With r²SCAN+rVV10, we obtain for a top Hf atom (originally bonded to 5 O) carrying 2 acnac (the surface has 2 H on its O atoms; acnac = 4-iminopent-2-en-2-olate) on amorphous HfO₂ with an unpassivated surface (1.19 nm² cell) (remark: a state may be metastable; one patch of a glass that a learned potential made) a Bader partial charge on the hafnium atom of 2.73 e, a net Bader charge of all ligands of -1.36 e, a Hf atom outward displacement of 0.34 Å, a minimum Hf-surface bond length of 2.04 Å and a number of remaining Hf–surface bonds of 5.
With binary-encounter-Bethe (BEB) theory on Hartree-Fock orbitals with an ωB97M-V threshold, we obtain for gaseous Al(MeCp)Me (name: methyl(methylcyclopentadienyl)aluminium) (remark: not checked against measurements) an electron-impact total ionization cross section (TICS) at 50 eV of 19.3 Å², an electron-impact total ionization cross section (TICS) at 70 eV of 19.9 Å², an electron-impact total ionization cross section (TICS) at 100 eV of 19.0 Å², an electron-impact total ionization cross section (TICS) at 200 eV of 14.7 Å², an electron-impact total ionization cross section (TICS) at 500 eV of 8.46 Å² and an electron-impact total ionization cross section (TICS) at 1000 eV of 5.09 Å².
With a mean-field microkinetic model on rev-vdW-DF2 (worse than guessing on published processes), we obtain for thermal ALD of Ir on Ir(111) using IrCl(CO)₃ and H₂ (doses: 10 Pa for 2 s then 100 Pa for 10 s, with 5 s purges) (remark: this model missed its lab check; the model has no sink for the precursor's carbon, so any that stays limits growth) an onset temperature of the ALD window in a scan from 50 to 400 °C of 100 °C.
Calculations on the reaction O-H* + SiMe3(NMe2) → O-SiMe3* + HNMe2 (SiMe3(NMe2) = (dimethylamino)trimethylsilane) on TiN(111) with θ(O) = 1 at the next N sites and θ(H) = 1/3 on top of the O (0.93 nm² cell, gas at 10 Pa) with transition-state theory on optB88-vdW//r²SCAN+rVV10 (remark: r2SCAN+rVV10 missed its lab check on sticking probabilities; a higher saddle may lie on the way) yield a log10 of the site-normalized net reaction rate in s⁻¹ at 150 °C, with competing channels neglected of -8.7, a log10 of the site-normalized net reaction rate in s⁻¹ at 250 °C, with competing channels neglected of -7.0, a log10 of the site-normalized net reaction rate in s⁻¹ at 350 °C, with competing channels neglected of -6.6 and a log10 of the site-normalized net reaction rate in s⁻¹ at 450 °C, with competing channels neglected of -6.2.
With r²SCAN+rVV10, we obtain for the etch step (*GeH)(*Si)2Si(OH) + H2O(g) → (*Si)2Si(OH)2 + *GeH2 (H2O breaking the Si-Ge dimer bond) on H/Si₀.₅Ge₀.₅(100)-(2×1) at a coverage of one H on each dimer atom (at the Si that starts bonded to O at 1.66, Si at 2.35, Si at 2.36 and Ge at 2.47 Å, whose 2.47 Å bond breaks, 1.22 nm² cell) (remark: one random arrangement of the alloy) a ΔZPE‡ (relative to the adsorbed state) of -0.02 eV, a ZPE(TS) − ZPE(separated reactants) of 0.07 eV, a ZPE correction to E_ads (before reaction) of 0.08 eV and a ZPE correction to ΔE_rxn (product relative to separated reactants) of 0.00 eV.
With CCSD(T)//ωB97X-D3(BJ), we obtain for the reaction SOF₂(g) + e⁻ → SF₂⁺(g) + O⁻(g) + e⁻ (remark: not checked against measurements) a thermochemical threshold E_th(0 K) of 14.13 eV.
With ωB97M-V/SMD//B3LYP-D4, we obtain for hydrolysis of the Ge–Si bond in the SiGe cluster model Ge(OH)₃-SiH₃ by H2O in aqueous solution (3 further explicit waters, in pure water, associative path) (remark: this method missed its lab check) an electronic energy of the post-reactive complex measured from the reactants at infinite separation of -44.9 kJ mol⁻¹.
With r²SCAN+rVV10, we obtain for K adatom on a free-standing 1H-WS₂ monolayer with a nearest-neighbour S divacancy in the top layer (where it lands from above) (remark: this method missed its lab check) a signed height from the midplane of the layer, positive above of 3.31 Å.
Calculations on MoF₆ adsorbed on the bare (110) facet of W (coverage 0.88 per nm², intact) with rev-vdW-DF2 (remark: the same calculation in r2SCAN+rVV10 missed its lab check; partly dissociated, with a bond stretched by over 18%; at best metastable, as a reacted form is lower in r2SCAN+rVV10) yield an adsorption energy (negative if bound) of -2.65 eV.
Calculations on an O atom (bonded to 2 In and 2 Zn at 1.95 to 2.32 Å) in indium zinc oxide (amorphous, 2 In per 1 Zn) (defect-free, quenched sample 1) with HSE06 on r²SCAN geometries (remark: such values missed their lab check; a learned potential made the glass; the sign means little, as η is near 1) yield a ¹⁷O quadrupolar coupling constant C_Q of -1.84 MHz.
Calculations on TiO₂ in the rutile structure ((110) film at +2% biaxial strain, space group Ima2, the ideal rutile cell's axes a ≤ b) with PBEsol (remark: the same calculation in r2SCAN+rVV10 missed its lab check; functionals disagree on how polar it is; the cell is polar, so this may be a frozen ferroelectric's response; r2SCAN+rVV10 missed a lab check of how strain shifts anatase's soft mode; undoped rutile TiO2 comes out much too soft) yield an ω_soft (E ∥ a) of 80 cm^-1, a soft-mode wavenumber along b of 80 cm^-1, a soft phonon frequency for polarization along c of 56 cm^-1, a Δε_soft/ε_ion along a of 0.38, a relative weight of the soft mode in the phonon part of the permittivity (E ∥ b) of 0.38 and a ratio of the soft-mode dielectric strength to the ionic permittivity along c of 0.62.
With PBE0-D3(BJ)//ωB97X-D3(BJ), we obtain for the gas-phase DEA reaction BOBr + e⁻ → BO + Br⁻ (remark: not checked against measurements) a thermochemical threshold E_th(0 K) of 1.15 eV.
With r²SCAN + Landauer transport, we obtain for Cl on the Ni site at the Σ3 (112)[11̄0] symmetric tilt grain boundary of CsCl-type NiAl (2.49 solute atoms per nm²) (remark: this method missed its lab check on pure metals' clean boundaries; the solute changed the boundary's structure) a solute-induced increase in specific grain boundary resistance of 0.505 fΩ m², a specific resistance of 0.795 fΩ m², an average electron reflection coefficient of 45.4 % and a G/A (Landauer) of 0.5714 ×10¹⁵ S/m².
Calculations on the gas-phase dissociative electron attachment e⁻ + tmeda → (CH3)2NCH2CH2 + NMe2⁻ (parent molecule: tetramethylethylenediamine) with CCSD(T)//ωB97X-D3(BJ) (remark: not checked against measurements) yield a thermochemical threshold E_th(0 K) of 2.80 eV.
With r²SCAN ΔSCF on r²SCAN+rVV10 geometries, we obtain for a C atom (in C4H11NSi; bonded to 3 H and N; C-N 1.50 Å) of reacted SiMe3(NMe2) (split into C4H11NSi (on N and Si), H (on N) and CH3 (on Si)) on bare β-Si₃N₄ (0001) surface (coverage 0.67 per nm²) (remark: not checked against measurements; the surface is metastable, as it has a lower form; other products may be lower) a C 1s BE shift referenced to C attached to 3 H and one N in TMSDMA vapor of 1.41 eV, an initial-state term of the carbon 1s core-level shift (CLS), taking carbon bonded to 3 H and N in an isolated (CH₃)₃SiN(CH₃)₂ molecule as zero of 2.64 eV and a final-state contribution to the C 1s core-level shift relative to C bonded to 3 H and N in gas-phase SiMe3(NMe2) of -1.23 eV.
Calculations on the oxidative attack of aqueous HO₂⁻ on the Ge–Si bond of the GeF₃–SiH₃ cluster model of SiGe (3 further explicit waters, etchant at 1 mol/L, multistep oxidation) with ωB97M-V/C-PCM//B3LYP-D4 (remark: this method missed its lab check; the change with temperature is unreliable; ωB97M-V's barriers for Ge and SiGe are far above those from measured etch rates) yield a log₁₀(k_TST/s⁻¹) per bond (80 °C, [etchant] = 1 M) of 2.0.
Calculations on the reaction O-H* + Ru(C6H6)(chd) → O-Ru(C6H6)(chd·H)* (Ru(C6H6)(chd) = (benzene)(1,3-cyclohexadiene)ruthenium) on OH-terminated amorphous Al₂O₃ (7.2 OH nm⁻²) (1.11 nm² cell) with r²SCAN+rVV10 (remark: this method missed its lab check on barriers; a lower path may exist; includes a surface proton's move; one patch of a glass that a learned potential made; other bonds change too; the slab has a lower form) yield an E_TS − E_IS, with the adsorbed state as initial state (IS) of 0.83 eV.
Calculations on the reaction SiH₃Cl(a) → SiH₃(a) + Cl(a) on IrSi(011), Si termination, b < a < c axis convention with RPBE//rev-vdW-DF2 (remark: no saddle, as the path falls straight to the products; further bonds break past the saddle) yield an apparent barrier along the proposed path, referenced to the gas-phase reactant of 0.26 eV.
Calculations on the reaction SiHCl3(g) → SiHCl2* + Cl* (dissociative adsorption; SiHCl2 goes to the Ge adatom and Cl to the Ge rest atom) at an adatom and the nearest rest atom (bare Ge and bare Ge) on clean Ge(111)-2x2, adatom model (1.66 nm² cell) with r²SCAN+rVV10 yield a product-state bond length of the newly formed Si–Ge bond of 2.39 Å and a product-state bond length of the newly formed Cl–Ge bond of 2.20 Å.
With rev-vdW-DF2, we obtain for the surface reaction CF₃CO_ads → CF₃_ads + CO_ads over Rh(111) (remark: this method missed its lab check) an activation energy from the adsorbed reactant of 1.38 eV.
With HSE06+D3(BJ), we obtain for a near-interface hydrogen interstitial in a-HfO₂/ML-MoS₂ (0.2 Å into the amorphous HfO2 from interface 1, bonded to 1 O at charge +1, bonded to 1 Hf at charge -1, Fermi level at the VBM of monolayer MoS2, against H2 molecules) (remark: one site in one model; not checked against measurements) an E_f (q = +1) of -2.65 eV and an E_f (q = -1) of 2.80 eV.
With HSE06, we obtain for a Nᵢ center in A-La₂O₃ (remark: a lower state may be missing; the guest may have taken a host atom's site; a further charge may be stable; this method missed its lab check) a minimum stable charge state of -3 e.
With HSE06 ΔSCF on r²SCAN geometries, we obtain for a Zn atom (neighbours O at 1.97, 1.97, 2.03 and 2.06 Å; nearest metal In at 3.07 Å) in a-In–Ga–Zn–O with cation ratio In:Ga:Zn = 1:1:4 (defect-free, quenched sample 2) (remark: not checked against measurements; a learned potential made the glass) a Zn 2p core-level binding energy shift relative to the Zn average in the defect-free film of 0.20 eV.
With CCSD(T)//ωB97X-D3(BJ), we obtain for the gas-phase dissociative electron attachment e⁻ + Al(tBu)2 → Al(tBu) + tBu⁻ (remark: not checked against measurements) a thermochemical threshold E_th(0 K) of 1.38 eV.
Calculations on the reaction EtOH → OEt* + H* (by O-H scission; EtOH = ethanol) on hydroxylated monoclinic ZrO₂(1̄11) with 4.5 bridging OH nm⁻² (1.33 nm² cell) with ωB97M-V//r²SCAN+rVV10 (remark: r2SCAN+rVV10 missed its lab check on barriers; a lower path may exist) yield a ΔE‡ relative to the separated reactants of -0.77 eV.
Calculations on GaEt3 adsorbed on amorphous SiO2 with 4.1 OH per nm² (coverage 0.69 per nm², intact) with rev-vdW-DF2//r²SCAN+rVV10 (remark: the same calculation in r2SCAN+rVV10 missed its lab check; one small patch, and a learned potential made the glass; the surface is metastable, as it has a lower form) yield an adsorption energy (negative if bound) of -0.79 eV.
Calculations on an O atom (of a hydroxyl; neighbours In at 2.09 Å (which has 5 O), In at 2.28 Å (6 O); H at 0.977 Å; 0.98 Å from the defect) at interstitial H (charge +1; as a hydroxyl; nearest metals In at 2.4 Å, In at 2.6 Å, Ga at 2.7 Å, In at 3.1 Å and In at 3.3 Å) in a-In–Ga–Zn–O with cation ratio In:Ga:Zn = 2:2:1 with r2SCAN (remark: not checked against measurements; a learned potential made the glass; includes a lasting rearrangement of the glass; without the cell's charged background, about 0.2 eV higher per unit of positive charge; with the core hole its sign may differ) yield an initial-state chemical shift of the O 1s binding energy from its mean in the defect-free film of 0.46 eV and an initial-state contribution to the O 1s binding energy shift, referenced to the same atom with no defect present of 0.47 eV.
With r2SCAN, we obtain for an O atom (bonded to 3 In and 1 Zn; 3.90 Å from the defect) at an O vacancy holding two H (charge 0; as two H on metals; the missing O was bonded to 4 In and 1 Zn; nearest metals Zn at 1.7 Å, In at 2.4 Å, In at 2.6 Å, In at 2.7 Å and In at 2.7 Å) in indium zinc oxide (amorphous, 5 In per 1 Zn) (remark: not checked against measurements; a learned potential made the glass; with the core hole its sign may differ) an initial-state chemical shift of the O 1s binding energy from its mean in the defect-free film of 0.41 eV and an initial-state contribution to the O 1s binding energy shift, referenced to the same atom with no defect present of 0.28 eV.
Calculations on the gas-phase DEA reaction O₂CH + e⁻ → HCO + O⁻ (parent molecule: the neutral radical of the formato ligand) with r²SCAN-D4//ωB97X-D3(BJ) (remark: not checked against measurements) yield a thermochemical threshold E_th(0 K) of 3.10 eV.
With HSE06, we obtain for the Al_Si–Al_Si pair in c-Si (in its lowest form at each charge) a lowest principal value of the force dipole tensor at defect charge q = -1, Fermi level at the top of the valence band (positive when it dilates the crystal) of 2.0 eV, an intermediate principal value of the elastic dipole tensor (positive = expansive) for charge state -1, Fermi level at the VBM of 9.2 eV and a largest principal value of the elastic dipole tensor in charge state -1 with the Fermi level at the VBM (positive for lattice expansion) of 9.2 eV.
With HSE06 on r²SCAN geometries, we obtain for an O atom (bonded to 3 Ga; 3.86 Å from the defect) at an O vacancy holding two H (charge +2; as one H on metal and a hydroxyl; the missing O was bonded to 3 Ga; nearest metals Ga at 1.8 Å, Ga at 1.9 Å, Ga at 2.2 Å, Ga at 2.8 Å and Ga at 2.9 Å) in amorphous-phase Ga₂O₃ (remark: such values missed their lab check; a learned potential made the glass) a ¹⁷O quadrupolar coupling constant C_Q of 4.88 MHz.
Calculations on a free pair of neutral molybdenum and palladium atoms (lowest electronic state found, relative to the separate atoms) with scalar-relativistic PBE0 (remark: not checked against measurements) yield an E_int at R = 0.3 Å of 11321.2 eV, an E_int at R = 0.35 Å of 7779.9 eV, an E_int at R = 0.4 Å of 5385.2 eV, an E_int at R = 0.45 Å of 3805.2 eV, an E_int at R = 0.5 Å of 2781.2 eV and an E_int at R = 0.6 Å of 1588.5 eV.